Computed values

DFT-r2SCAN gives CaLa3Pt3 in R-3 a ⟨q_Bader⟩(Ca) of 1.34 e, a ⟨q_Bader⟩(La) of 1.41 e and a ⟨q_Bader⟩(Pt) of -1.86 e. DFT-r2SCAN predicts that Mg2ZrNb3N6 in C2/m has a ⟨q_Bader⟩(Mg) of 1.73 e, a ⟨q_Bader⟩(Zr) of 2.19 e, a ⟨q_Bader⟩(Nb) of 1.94 e and a ⟨q_Bader⟩(N) of -1.91 e. r2SCAN+rVV10 predicts that CsMgRuCl6 in P312 has a ⟨q_Bader⟩(Cs) of 0.90 e, a ⟨q_Bader⟩(Mg) of 1.73 e, a ⟨q_Bader⟩(Ru) of 1.23 e and a ⟨q_Bader⟩(Cl) of -0.64 e. DFT-r2SCAN gives Sc8Hf2Zr in C2/m a ⟨q_Bader⟩(Sc) of 0.64 e, a ⟨q_Bader⟩(Hf) of -1.99 e and a ⟨q_Bader⟩(Zr) of -1.08 e. DFT-r2SCAN gives Ba2PdUO6 in C2/m a ⟨q_Bader⟩(Ba) of 1.61 e, a ⟨q_Bader⟩(Pd) of 0.91 e, a ⟨q_Bader⟩(U) of 2.90 e and a ⟨q_Bader⟩(O) of -1.17 e. DFT-r2SCAN gives ScZr12In3 in P4/mmm a ⟨q_Bader⟩(Sc) of 1.19 e, a ⟨q_Bader⟩(Zr) of 0.27 e and a ⟨q_Bader⟩(In) of -1.48 e. DFT-r2SCAN predicts that Sc3Ni8Zn in R3m has a ⟨q_Bader⟩(Sc) of 1.54 e, a ⟨q_Bader⟩(Ni) of -0.59 e and a ⟨q_Bader⟩(Zn) of 0.08 e. r2SCAN+rVV10 gives Tl3InSb2Se6 in C2/m a ⟨q_Bader⟩(Tl) of 0.53 e, a ⟨q_Bader⟩(In) of 1.23 e, a ⟨q_Bader⟩(Sb) of 1.03 e and a ⟨q_Bader⟩(Se) of -0.82 e. DFT-r2SCAN predicts that Pd15InBi4 in P4/mmm has a ⟨q_Bader⟩(Pd) of -0.23 e, a ⟨q_Bader⟩(In) of 0.82 e and a ⟨q_Bader⟩(Bi) of 0.67 e. DFT-r2SCAN gives BaCuO2Cl in Cmcm a ⟨q_Bader⟩(Ba) of 1.64 e, a ⟨q_Bader⟩(Cu) of 1.27 e, a ⟨q_Bader⟩(O) of -1.04 e and a ⟨q_Bader⟩(Cl) of -0.82 e. DFT-r2SCAN gives antifluorite Rh2As a ⟨q_Bader⟩(Rh) of -0.11 e and a ⟨q_Bader⟩(As) of 0.22 e. DFT-r2SCAN gives Sr3Zn11 in Immm a ⟨q_Bader⟩(Sr) of 1.31 e and a ⟨q_Bader⟩(Zn) of -0.36 e. DFT-r2SCAN predicts that Sc8C3O3N in R-3m has a ⟨q_Bader⟩(Sc) of 1.72 e, a ⟨q_Bader⟩(C) of -2.20 e, a ⟨q_Bader⟩(O) of -1.52 e and a ⟨q_Bader⟩(N) of -1.90 e. r2SCAN+rVV10 gives C9H12Cl2NO4P in P-1 a ⟨q_Bader⟩(C) of 0.27 e, a ⟨q_Bader⟩(H) of 0.18 e, a ⟨q_Bader⟩(P) of 3.44 e, a ⟨q_Bader⟩(O) of -1.37 e, a ⟨q_Bader⟩(N) of -1.28 e and a ⟨q_Bader⟩(Cl) of -0.63 e. DFT-r2SCAN predicts that CuAuGa2Se4 in I-42m has a ⟨q_Bader⟩(Cu) of 0.43 e, a ⟨q_Bader⟩(Au) of 0.01 e, a ⟨q_Bader⟩(Ga) of 1.06 e and a ⟨q_Bader⟩(Se) of -0.64 e. r2SCAN+rVV10 predicts that LaAlBi2 in P6/mmm has a ⟨q_Bader⟩(La) of 1.48 e, a ⟨q_Bader⟩(Al) of 0.29 e and a ⟨q_Bader⟩(Bi) of -0.88 e. DFT-r2SCAN predicts that Ca3CuGa3Sn2 in P-62m has a ⟨q_Bader⟩(Ca) of 1.34 e, a ⟨q_Bader⟩(Cu) of -0.60 e, a ⟨q_Bader⟩(Ga) of -0.33 e and a ⟨q_Bader⟩(Sn) of -1.22 e. DFT-r2SCAN predicts that CaZnSn in P63/mmc has a ⟨q_Bader⟩(Ca) of 1.41 e, a ⟨q_Bader⟩(Zn) of -0.23 e and a ⟨q_Bader⟩(Sn) of -1.18 e. DFT-r2SCAN gives V3Sn in Pm-3n a ⟨q_Bader⟩(V) of 0.42 e and a ⟨q_Bader⟩(Sn) of -1.27 e. DFT-r2SCAN predicts that MgCo2Ga in P4/mmm has a ⟨q_Bader⟩(Mg) of 1.56 e, a ⟨q_Bader⟩(Co) of -0.82 e and a ⟨q_Bader⟩(Ga) of 0.07 e. DFT-r2SCAN predicts that Ti3NbGa2 in P4/mmm has a ⟨q_Bader⟩(Ti) of 0.96 e, a ⟨q_Bader⟩(Nb) of -0.62 e and a ⟨q_Bader⟩(Ga) of -1.13 e. r2SCAN+rVV10 gives C5H4O2S3 in P2_1/c a ⟨q_Bader⟩(C) of 0.22 e, a ⟨q_Bader⟩(H) of 0.08 e, a ⟨q_Bader⟩(O) of -1.12 e and a ⟨q_Bader⟩(S) of 0.28 e. DFT-r2SCAN predicts that RhAuZn in P6_3/mmc has a ⟨q_Bader⟩(Rh) of -0.23 e, a ⟨q_Bader⟩(Au) of -0.31 e and a ⟨q_Bader⟩(Zn) of 0.54 e. r2SCAN+rVV10 predicts that PaZrBr5 in P21/m has a ⟨q_Bader⟩(Pa) of 1.59 e, a ⟨q_Bader⟩(Zr) of 1.66 e and a ⟨q_Bader⟩(Br) of -0.65 e. r2SCAN+rVV10 gives Tl2CuAuCl6 in I4/mmm a ⟨q_Bader⟩(Tl) of 0.81 e, a ⟨q_Bader⟩(Cu) of 0.86 e, a ⟨q_Bader⟩(Au) of 0.75 e and a ⟨q_Bader⟩(Cl) of -0.54 e. r2SCAN+rVV10 predicts that rock-salt ScSb in Fm-3m has a ⟨q_Bader⟩(Sc) of 1.58 e and a ⟨q_Bader⟩(Sb) of -1.58 e. DFT-r2SCAN gives TbAl2Ge2 in P-3m1 a ⟨q_Bader⟩(Tb) of 1.53 e, a ⟨q_Bader⟩(Al) of 1.72 e and a ⟨q_Bader⟩(Ge) of -2.49 e. r2SCAN+U predicts that CoMnSc2O6 in P2_1/c has a ⟨q_Bader⟩(Co) of 1.41 e, a ⟨q_Bader⟩(Mn) of 1.99 e, a ⟨q_Bader⟩(Sc) of 2.11 e and a ⟨q_Bader⟩(O) of -1.27 e. r2SCAN+rVV10 gives Na2CaCuBr5 in Cmc2_1 a ⟨q_Bader⟩(Na) of 0.89 e, a ⟨q_Bader⟩(Ca) of 1.54 e, a ⟨q_Bader⟩(Cu) of 0.49 e and a ⟨q_Bader⟩(Br) of -0.76 e. r2SCAN+rVV10 predicts that BaVSe3 in Cmc2_1 has a ⟨q_Bader⟩(Ba) of 1.51 e, a ⟨q_Bader⟩(V) of 1.40 e and a ⟨q_Bader⟩(Se) of -0.97 e. DFT-r2SCAN predicts that Ca6As2ON in P4/mmm has a ⟨q_Bader⟩(Ca) of 1.35 e, a ⟨q_Bader⟩(As) of -2.26 e, a ⟨q_Bader⟩(O) of -1.55 e and a ⟨q_Bader⟩(N) of -2.04 e. r2SCAN+rVV10 gives Pb(NH3)2Br2 in C2/m a ⟨q_Bader⟩(Pb) of 1.26 e, a ⟨q_Bader⟩(N) of -1.18 e, a ⟨q_Bader⟩(H) of 0.41 e and a ⟨q_Bader⟩(Br) of -0.67 e.